We ran r²SCAN+rVV10 on a hexagonal AlB$_2$(0001)/rhombohedral CuInO$_2$(01-12) stack and found that its closest atomic contact across the interface is 1.79 angstrom and its interface dipole potential step ΔV is 0.10 eV.
When the CdSTe (Te content 25%)/CdSSe (Se content 37.5%) heterojunction grown on CdS$_{0.625}$Se$_{0.375}$(001) is calculated with HSE06 + SOC, the band offset CBM(CdS$_{0.625}$Se$_{0.375}$) − CBM(CdS$_{0.75}$Te$_{0.25}$) is -0.076 eV, the band offset VBM(CdS$_{0.75}$Te$_{0.25}$) − VBM(CdS$_{0.625}$Se$_{0.375}$) is 0.432 eV, the calculated band gap E$_g$ of CdS$_{0.75}$Te$_{0.25}$ is 1.403 eV and the calculated band gap E$_g$ of CdS$_{0.625}$Se$_{0.375}$ is 1.760 eV.
We ran r²SCAN+rVV10 on a hexagonal Hf$_5$Si$_3$(10-10)/cubic Y$_2$O$_3$(110) stack (remark: this method failed a lab check: work of separation) and found that its ideal work of separation (W$_{sep}$) is 2.13 J m-2.
When Hf$_{0.7}$Ta$_{0.3}$O$_{2.15}$ on top of single-layer MoSe$_2$ is calculated with r2SCAN (remark: a learned potential made the glass; this method failed its lab check), the density of the dielectric is 8.324 g/cm^3 and the optical permittivity of the dielectric is 4.123.
When the cubic NiAl(110)/trigonal La$_2$O$_3$(01-11) interface is calculated with r²SCAN+rVV10 with HSE06 band edges (remark: this method failed a lab check: a barrier's change between two metals on one substrate), the barrier height Φ$_{Bn}$ is 1.95 eV and the barrier height Φ$_{Bp}$ is 3.32 eV.
When a C$_{49}$-TiSi$_2$/diamond(111) Schottky contact is calculated with r²SCAN with HSE06 band edges (remark: this method failed its lab check), the barrier height Φ$_{Bn}$ is 3.90 eV and the barrier height Φ$_{Bp}$ is 1.39 eV.
We ran r²SCAN+rVV10 with HSE06 band edges on P41212 Ti5Si4(001) on P4/mmm K2PdCl4(001) (remark: this method failed a lab check: a barrier's change between two metals on one substrate) and found that its barrier height Φ$_{Bn}$ is 0.33 eV and its barrier height Φ$_{Bp}$ is 2.72 eV.
When crystalline AlRe in contact with HfO$_2$ is calculated with r2SCAN (remark: a learned potential made the glass), the electrode work function (WF) after interface cleavage is 4.518 eV and the unrelaxed work of adhesion is 2.213 J m-2.
When the orthorhombic SrY$_2$O$_4$(001)/orthorhombic Cu$_2$HgSiSe$_4$(110) heterojunction is calculated with r²SCAN+rVV10 with HSE06 band edges, the band offset VBM(SrY$_2$O$_4$) − VBM(Cu$_2$HgSiSe$_4$) is -1.60 eV and the band offset CBM(SrY$_2$O$_4$) − CBM(Cu$_2$HgSiSe$_4$) is 2.66 eV.
When a tetragonal TiAlN$_2$(001) [rock salt (100)]/orthorhombic K$_2$SO$_4$(001) stack is calculated with r²SCAN+rVV10 (remark: this method failed a lab check: work of separation), the ideal work of separation (W$_{sep}$) is 0.45 J m-2.
We ran a dielectric-dependent hybrid + SOC on the BiIn$_{0.25}$Y$_{0.75}$O$_3$/Sr$_{0.5}$Pb$_{0.5}$ZrO$_3$ heterojunction grown on Sr$_{0.5}$Pb$_{0.5}$ZrO$_3$(001) (remark: this method failed a lab check: barrier for electrons) and found that its band offset CBM(Sr$_{0.5}$Pb$_{0.5}$ZrO$_3$) − CBM(BiIn$_{0.25}$Y$_{0.75}$O$_3$) is 0.651 eV.
We ran r²SCAN with HSE06 band edges on Ta3Y on amorphous Al2O3 (remark: a learned potential made the glass; doubtful) and found that its barrier height Φ$_{Bp}$ is 4.937 eV.
When the BaHf$_{0.5}$Ge$_{0.5}$O$_3$/KNbO$_3$ heterojunction grown on KNbO$_3$(001) is calculated with a dielectric-dependent hybrid + SOC, the band offset VBM(BaHf$_{0.5}$Ge$_{0.5}$O$_3$) − VBM(KNbO$_3$) is -0.273 eV, the calculated band gap E$_g$ of BaHf$_{0.5}$Ge$_{0.5}$O$_3$ is 6.464 eV and the calculated band gap E$_g$ of KNbO$_3$ is 2.889 eV.
When Sc on Ga2AsSb(110) is calculated with r2SCAN, the interface energy per unit area is -2.60 J m-2.
When the rhombohedral KPrTe$_2$(10-14)/cubic MgO(100) heterojunction is calculated with r²SCAN+rVV10 with HSE06 band edges (remark: 4f levels left out), the band offset VBM(KPrTe$_2$) − VBM(MgO) is 2.33 eV and the band offset CBM(KPrTe$_2$) − CBM(MgO) is -2.76 eV.
We ran r²SCAN+rVV10 with HSE06 band edges on the rhombohedral Ni$_3$Se$_2$(10-11)/cubic Gd$_2$O$_3$(110) interface (remark: this method failed a lab check: a barrier's change between two metals on one substrate; 4f levels left out) and found that its barrier height Φ$_{Bn}$ is 2.71 eV and its barrier height Φ$_{Bp}$ is 2.69 eV.
We ran r²SCAN+rVV10 with HSE06 band edges on the monoclinic ZnWO$_4$(010)/trigonal SiO$_2$(01-11) heterojunction and found that its band offset VBM(ZnWO$_4$) − VBM(SiO$_2$) is 0.36 eV and its band offset CBM(ZnWO$_4$) − CBM(SiO$_2$) is -3.16 eV.
When the hexagonal Hf(0001)/tetragonal ZnGeAs$_2$(101) interface is calculated with r²SCAN+rVV10 with HSE06 band edges (remark: this method failed a lab check: a barrier's change between two metals on one substrate), the barrier height Φ$_{Bn}$ is 0.44 eV and the barrier height Φ$_{Bp}$ is 0.58 eV.
We ran r²SCAN+rVV10 on a hexagonal NbSi$_2$(10-11)/orthorhombic ZnSiN$_2$(010) stack (remark: this method failed a lab check: work of separation) and found that its ideal work of separation (W$_{sep}$) is 2.24 J m-2.
When an a-SiO$_2$/largely crystalline HfO$_2$ stack with a dipole layer of 50% Ac/50% P oxide is calculated with r2SCAN (remark: a learned potential made the glass), the ΔV$_{th}$ is -0.328 V, the increase in total thickness (Δd) is 3.606 angstrom and the E$_{form}$ per cation w.r.t. crystalline oxide is -1.160 eV.
We ran r²SCAN+rVV10 with HSE06 band edges on P-6m2 WN(0001) on P6322 BaAl2O4(0001) (remark: this method failed a lab check: a barrier's change between two metals on one substrate) and found that its barrier height Φ$_{Bn}$ is 1.44 eV and its barrier height Φ$_{Bp}$ is 4.19 eV.
When Pbam PbZrO3(001), distorted by relaxation, on Pm-3m NiAl(110) is calculated with r²SCAN+rVV10 (remark: this method missed its lab check), the out-of-plane high-frequency dielectric constant of the film is 5.74.
When Ga$_2$O$_3$(010) (β-gallia type) with a Ni(111) overlayer is calculated with r²SCAN+rVV10 (remark: this method failed a lab check: a work of adhesion's change between two substrates), the separation work is 2.13 J m-2, the adhesion energy W$_{ad}$ (capped at twice the metal's surface energy) is 2.13 J m-2 and the θ$_c$ is 98 degrees.
We ran r2SCAN on amorphous SiO2/largely crystalline HfO2 with an oxide layer of 75% Li and 25% Pb (remark: a learned potential made the glass) and found that its ΔV$_{th}$ is -0.996 V, its increase in total thickness (Δd) is 1.485 angstrom and its E$_{form}$ per cation w.r.t. crystalline oxide is -0.582 eV.